With r2SCAN, we obtain for ZrTaB4 (P6/mmm) a reflectance at 450 nm of 44 %, a reflectance at 550 nm of 55 %, a reflectance at 633 nm of 59 % and a reflectance at 650 nm of 61 %.

With r2SCAN, we obtain for Fe5Al2 (R-3m) a reflectance at 450 nm of 48 %, a reflectance at 550 nm of 52 %, a reflectance at 633 nm of 56 % and a reflectance at 650 nm of 56 %.

With r2SCAN, we obtain for YV2Si2 (I4/mmm) a reflectance at 450 nm of 50 %, a reflectance at 550 nm of 51 %, a reflectance at 633 nm of 55 % and a reflectance at 650 nm of 55 %.

Calculations on SrRhV2O8 (P-3m1) with r2SCAN yield a reflectance at 450 nm of 16 %, a reflectance at 550 nm of 16 %, a reflectance at 633 nm of 14 % and a reflectance at 650 nm of 14 %.

With r2SCAN, we obtain for BiZn2IrO8 (Cmmm) a reflectance at 450 nm of 34 %, a reflectance at 550 nm of 35 %, a reflectance at 633 nm of 33 % and a reflectance at 650 nm of 33 %.

With r2SCAN, we obtain for CaTiVIr2 (I-4m2) a reflectance at 450 nm of 38 %, a reflectance at 550 nm of 44 %, a reflectance at 633 nm of 46 % and a reflectance at 650 nm of 46 %.

With r2SCAN, we obtain for Ca3Ag2In4 (C2/m) a reflectance at 450 nm of 54 %, a reflectance at 550 nm of 66 %, a reflectance at 633 nm of 68 % and a reflectance at 650 nm of 68 %.

With r2SCAN, we obtain for Y3Rh2Ir7 (R-3m) a reflectance at 450 nm of 58 %, a reflectance at 550 nm of 65 %, a reflectance at 633 nm of 65 % and a reflectance at 650 nm of 65 %.

Calculations on Mg2Rh5GeSi2 (P4/mbm) with r2SCAN yield a reflectance at 450 nm of 48 %, a reflectance at 550 nm of 53 %, a reflectance at 633 nm of 54 % and a reflectance at 650 nm of 54 %.

With r2SCAN, we obtain for Au3GeSb2 (I4/mmm) a reflectance at 450 nm of 81 %, a reflectance at 550 nm of 80 %, a reflectance at 633 nm of 82 % and a reflectance at 650 nm of 82 %.

With r2SCAN, we obtain for Mn2NiSi (I-4m2) a reflectance at 450 nm of 48 %, a reflectance at 550 nm of 50 %, a reflectance at 633 nm of 53 % and a reflectance at 650 nm of 54 %.

Calculations on Sc2Pt2Al3Si (Cm) with r2SCAN yield a reflectance at 450 nm of 49 %, a reflectance at 550 nm of 51 %, a reflectance at 633 nm of 54 % and a reflectance at 650 nm of 54 %.

Calculations on V6SiC3 (P21/m) with r2SCAN yield a reflectance at 450 nm of 50 %, a reflectance at 550 nm of 55 %, a reflectance at 633 nm of 57 % and a reflectance at 650 nm of 57 %.

With r2SCAN, we obtain for La2Pd2Zn3 (C2/m) a reflectance at 450 nm of 51 %, a reflectance at 550 nm of 60 %, a reflectance at 633 nm of 59 % and a reflectance at 650 nm of 60 %.

With r2SCAN, we obtain for Au7Al5 (C2/m) a reflectance at 450 nm of 65 %, a reflectance at 550 nm of 67 %, a reflectance at 633 nm of 67 % and a reflectance at 650 nm of 67 %.

With r2SCAN, we obtain for TiMoP2 (P-3m1) a reflectance at 450 nm of 48 %, a reflectance at 550 nm of 53 %, a reflectance at 633 nm of 57 % and a reflectance at 650 nm of 58 %.

With r2SCAN, we obtain for TiNb2Sb (Ama2) a reflectance at 450 nm of 54 %, a reflectance at 550 nm of 57 %, a reflectance at 633 nm of 57 % and a reflectance at 650 nm of 57 %.

Calculations on SnTe2 (P-3m1) with r2SCAN+rVV10 yield a reflectance at 450 nm of 32 %, a reflectance at 550 nm of 41 %, a reflectance at 633 nm of 43 % and a reflectance at 650 nm of 45 %.

Calculations on La4C2Br5 (Immm) with r2SCAN+rVV10 yield a reflectance at 450 nm of 26 %, a reflectance at 550 nm of 29 %, a reflectance at 633 nm of 24 % and a reflectance at 650 nm of 24 %.

Calculations on Y4CNSe2 (P2/m) with r2SCAN yield a reflectance at 450 nm of 27 %, a reflectance at 550 nm of 28 %, a reflectance at 633 nm of 26 % and a reflectance at 650 nm of 25 %.

Calculations on RuRh2Pt2 (Immm) with r2SCAN yield a reflectance at 450 nm of 77 %, a reflectance at 550 nm of 80 %, a reflectance at 633 nm of 81 % and a reflectance at 650 nm of 81 %.

With r2SCAN, we obtain for LaMg2PtGa (I4mm) a reflectance at 450 nm of 56 %, a reflectance at 550 nm of 60 %, a reflectance at 633 nm of 68 % and a reflectance at 650 nm of 68 %.

With r2SCAN, we obtain for Zr4InGaN2 (P-6m2) a reflectance at 450 nm of 56 %, a reflectance at 550 nm of 55 %, a reflectance at 633 nm of 52 % and a reflectance at 650 nm of 52 %.

With r2SCAN, we obtain for SrPt2Sn2 (P21/m) a reflectance at 450 nm of 53 %, a reflectance at 550 nm of 64 %, a reflectance at 633 nm of 68 % and a reflectance at 650 nm of 68 %.

With r2SCAN, we obtain for Cu2Ge (P-62m) a reflectance at 450 nm of 62 %, a reflectance at 550 nm of 64 %, a reflectance at 633 nm of 59 % and a reflectance at 650 nm of 59 %.

Calculations on Sr5Pt2Ga5 (C2/m) with r2SCAN yield a reflectance at 450 nm of 49 %, a reflectance at 550 nm of 55 %, a reflectance at 633 nm of 60 % and a reflectance at 650 nm of 62 %.

Calculations on PdPt3Ga (Cmcm) with r2SCAN yield a reflectance at 450 nm of 60 %, a reflectance at 550 nm of 63 %, a reflectance at 633 nm of 65 % and a reflectance at 650 nm of 66 %.

Calculations on RhAuIn2 (P4/mmm) with r2SCAN yield a reflectance at 450 nm of 51 %, a reflectance at 550 nm of 59 %, a reflectance at 633 nm of 59 % and a reflectance at 650 nm of 58 %.

With r2SCAN, we obtain for Sr2Pd9Al16 (Immm) a reflectance at 450 nm of 48 %, a reflectance at 550 nm of 52 %, a reflectance at 633 nm of 64 % and a reflectance at 650 nm of 66 %.

With r2SCAN, we obtain for Zn2InGa6 (C2/m) a reflectance at 450 nm of 85 %, a reflectance at 550 nm of 85 %, a reflectance at 633 nm of 85 % and a reflectance at 650 nm of 85 %.

Calculations on TiNiCuZn (F-43m) with r2SCAN yield a reflectance at 450 nm of 46 %, a reflectance at 550 nm of 52 %, a reflectance at 633 nm of 50 % and a reflectance at 650 nm of 48 %.

Calculations on YSc2Ru (P4/mmm) with r2SCAN yield a reflectance at 450 nm of 48 %, a reflectance at 550 nm of 50 %, a reflectance at 633 nm of 49 % and a reflectance at 650 nm of 50 %.